First-principles data

HSE06 at r²SCAN's lattice predicts that Mg on Si's site in diamond cubic Si (space group Fd-3m) (charge -1, C3v but nearly Td symmetry) has a mean distance from Mg to 3 Si neighbours (for the defect's Mg, 64-site cell, one k-point) of 2.495 Å.